Calculated properties

[DFT (PBEsol)] Sc3Ru2Cu (Cmmm): lowest optical phonon frequency at Γ (imaginary shown as negative) = 97.94 1/cm, λe-ph = 0.201, electron mean free path at 300 K = 16.04 nm